intermetallic LaY$_3$Co (space group C2/m) / r2SCAN / E$_{form}$ 0.0 eV per atom
Lu$_2$PoO$_2$ (space group I4/mmm) / r²SCAN shifted to the HSE06 gap+SOC / calculated E$_{onset}$ − E$_g$ 0.79 eV / direct-transition absorption onset at α = 10 × 10⁴ cm⁻¹ 2.51 eV / α$_{dir}$(589 nm) 5.5 per μm / ideal solar cell efficiency for a 0.5 μm thick absorber with direct absorption only 10.6 %
intermetallic Ca$_3$Ni$_2$Ga$_4$ (space group C2/m) / r2SCAN / Im ε$_{inter}$ at ħω = 0.5 eV 62 / Im ε$_{inter}$ at ħω = 0.75 eV 49 / Im ε$_{inter}$ at ħω = 1 eV 32 / Im ε$_{inter}$ at ħω = 1.25 eV 26 / Im ε$_{inter}$ at ħω = 1.5 eV 23 / Im ε$_{inter}$ at ħω = 2 eV 18
Mn(OH)Cl (space group Pnma) / r²SCAN+U+rVV10 / single-crystal elastic constant C44 9.9 GPa / single-crystal elastic constant C55 9.7 GPa / single-crystal elastic constant C66 20.7 GPa
ordered Cu$_3$Ta$_{0.5}$Nb$_{0.5}$Te$_4$ (space group P$\bar{4}$m2) / r²SCAN+rVV10 / main component V$_{zz}$ of the EFG tensor at Ta 0.063 ×10²¹ V/m² / η of the EFG at Ta 0.00 / Ta quadrupolar coupling magnitude 4.86 MHz / highest pure quadrupole resonance frequency of tantalum 1.04 MHz / main component V$_{zz}$ of the EFG tensor at Nb -0.031 ×10²¹ V/m² / η of the EFG at Nb 0.00
TiSbS3 (space group Pnma) / r²SCAN+rVV10 / Ti spin moment magnitude (with SOC) 0.70 μB / net μ$_{spin}$ (SOC) 1.00 μB per formula unit
potassium neptunium tin sulfide K$_2$NpSnS$_4$ (space group P2/m) / r²SCAN+rVV10 / conduction-band effective mass along b 3.0 m0 / m$_e$* along a 13 m0
Cd2MnSe3 (space group Cc) / r²SCAN+rVV10 / electron effective mass 0.19 m0
intermetallic TiCoIrSn (space group F$\bar{4}$3m) / r2SCAN / energy above the hull (EAH) 1 meV per atom / cohesive energy 5.49 eV per atom / crystal density 11.41 g/cc / energy of formation including the spin-orbit interaction -0.534 eV per atom
Ba4ZnGa3 (space group Pmm2) / r2SCAN / magnetic moment 0.1 μB/atom
intermetallic Mg$_2$Ni$_4$Ga$_3$ (space group Cmce) / r2SCAN / bare Drude plasma energy 4.04 eV / lowest principal unscreened plasma frequency 3.65 eV / position of the lowest plasmon resonance 14.91 eV / plasmonic FOM (−Re ε/Im ε) at 633 nm 0.60 / solar absorptivity of the opaque material 34 % / visible transmittance T$_{vis}$ at a film thickness of 10 nm 32 %
yttrium tin selenide Y$_5$SnSe$_5$ (space group C2/m) / r²SCAN+rVV10 / minimum Y–Se interatomic distance 2.84 Å / minimum Y–Sn interatomic distance 2.91 Å
rubidium neptunium zirconium oxide Rb$_2$Np$_3$ZrO$_{12}$ (space group R$\bar{3}$m) / r²SCAN+U / main component V$_{zz}$ of the EFG tensor at Rb 0.069 ×10²¹ V/m² / η of the EFG at Rb 0.03 / Rb quadrupolar coupling magnitude 0.222 MHz / highest pure quadrupole resonance frequency of rubidium 0.111 MHz / main component V$_{zz}$ of the EFG tensor at Zr 1.68 ×10²¹ V/m² / η of the EFG at Zr 0.01
intermetallic Mg$_{14}$ZnSn (space group P$\bar{6}$m2) / r2SCAN / bare Drude plasma energy 5.45 eV / lowest principal unscreened plasma frequency 5.28 eV / position of the lowest plasmon resonance 11.38 eV / plasmonic FOM (−Re ε/Im ε) at 633 nm 2.3 / solar absorptivity of the opaque material 13 % / visible transmittance T$_{vis}$ at a film thickness of 10 nm 19 %
intermetallic Sr$_3$Au$_2$Zn$_9$ (space group Immm) / r2SCAN / lightness (L*) 83 / a* 3 / CIELAB b* -1 / chroma (C*$_{ab}$) 3
scandium iron phosphide ScFe$_2$P$_2$ (space group I4/mmm) / r2SCAN / Sc 3d orbital occupancy per atom 2.0 / Sc 3d-band center vs. E$_F$ (occupied states) -2.84 eV / Fe 3d orbital occupancy per atom 7.1 / Fe 3d-band center vs. E$_F$ (occupied states) -2.18 eV / P 3p orbital occupancy per atom 3.6 / P 3p-band center vs. E$_F$ (occupied states) -5.48 eV
K2MgHfS4 (space group P2/m) / r²SCAN shifted to the HSE06 gap / 589 nm refractive index for polarization 32° off the c-axis 2.26 / refractive index at 589 nm in a direction 15° from the a axis 2.45 / n$_b$(589 nm) 2.51
intermetallic Ti$_6$FeGa$_2$ (space group P$\bar{6}$2m) / r2SCAN / average atomic basin volume of titanium from Bader analysis 12.6 Å³ / average atomic basin volume of iron from Bader analysis 20.7 Å³ / average atomic basin volume of gallium from Bader analysis 23.1 Å³
RuSbO4 (space group No. 14), 121Sb nuclear gamma resonance (NGR) spectrum / r2SCAN / isomer shift at Sb nuclei (InSb standard) 6.04 mm/s / Sb quadrupole interaction eQV_zz 3.60 mm/s / main component V$_{zz}$ of the EFG tensor at Sb -8.20 ×10²¹ V/m² / η of the EFG at Sb 0.18
sodium bismuth manganese chloride NaBiMnCl$_6$ (space group P$\bar{3}$1c) / r²SCAN+U+rVV10 / Bi quadrupolar coupling magnitude 45.1 MHz / highest pure quadrupole resonance frequency of bismuth 7.52 MHz / main component V$_{zz}$ of the EFG tensor at Mn 0.05 ×10²¹ V/m² / η of the EFG at Mn 0.00 / Mn quadrupolar coupling magnitude 0.402 MHz / highest pure quadrupole resonance frequency of manganese 0.121 MHz
Co$_4$B$_2$S$_6$O$_{25}$ (space group P$\bar{1}$) / r²SCAN+U / energy above the hull (EAH) 0.0 meV per atom / crystal density 3.36 g/cc
strontium hafnium titanium oxide Sr$_3$HfTi$_2$O$_9$ (space group P$\bar{3}$m1) / r2SCAN / electron density-of-states effective mass 2.4 m0 / effective density of states at the conduction band edge at 300 K 9.2e+19 cm⁻³ / energy offset of the second conduction band from the first 0.00 eV / effective mass of holes 1.9 m0 / DOS effective mass m*$_{DOS}$ (holes) 4.9 m0 / effective density of states in the valence band at 300 K 2.7e+20 cm⁻³
hexagonal Th$_2$Fe$_7$ / r2SCAN / Th spin moment magnitude (with SOC) 0.43 μB / net μ$_{spin}$ (SOC) 15.45 μB per formula unit
Mg3PdAl3Sn2 (space group P-62m) / r2SCAN / bare Drude plasma energy 4.64 eV / lowest principal unscreened plasma frequency 3.81 eV / position of the lowest plasmon resonance 14.46 eV / plasmonic FOM (−Re ε/Im ε) at 633 nm 0.07 / solar absorptivity of the opaque material 36 % / visible transmittance T$_{vis}$ at a film thickness of 10 nm 11 %
In$_2$NbCl$_4$F$_2$ (space group C2/m) / r²SCAN+rVV10 / energy above the hull (EAH) 22 meV per atom / cohesive energy 3.95 eV per atom / crystal density 3.98 g/cc
rubidium potassium tin bromide Rb$_2$KSnBr$_5$ (space group Cmc2$_1$) / r²SCAN+rVV10 / average partial charge on rubidium by Bader partitioning 0.86 e / average partial charge on potassium by Bader partitioning 0.84 e / average partial charge on tin by Bader partitioning 1.16 e / average partial charge on bromine by Bader partitioning -0.74 e
intermetallic Ag$_8$GaAl$_2$ (space group C2/m) / r2SCAN / Im ε$_{inter}$ at ħω = 3 eV 7.8 / Im ε$_{inter}$ at ħω = 5 eV 3.6
Li2CaAl2Ge2 (space group R-3m) / r2SCAN / main component V$_{zz}$ of the EFG tensor at Li -0.07 ×10²¹ V/m² / η of the EFG at Li 0.00 / Li quadrupolar coupling magnitude 0.066 MHz / highest pure quadrupole resonance frequency of lithium 0.033 MHz / main component V$_{zz}$ of the EFG tensor at Ca 0.42 ×10²¹ V/m² / η of the EFG at Ca 0.00
CuAu3 (space group I4/mmm) / r2SCAN / real part ε$_1$ of the complex permittivity for 633 nm light -8.8 / imaginary permittivity ε″ at 633 nm 6.3
TlRuBrCl6 (space group P1) / r²SCAN+rVV10 / magnetic moment 0.0 μB/atom
TlAgPuCl5 (space group C2/c) / r²SCAN+U / Pu spin moment magnitude (with SOC) 4.56 μB / net μ$_{spin}$ (SOC) 4.86 μB per formula unit
C$_{11}$H$_{12}$Cl$_2$ (space group P$\bar{1}$) / r²SCAN+rVV10 / single-crystal elastic constant C24 3.0 GPa / single-crystal elastic constant C25 -0.2 GPa / single-crystal elastic constant C26 0.9 GPa / single-crystal elastic constant C34 0.6 GPa / single-crystal elastic constant C35 0.1 GPa / single-crystal elastic constant C36 1.6 GPa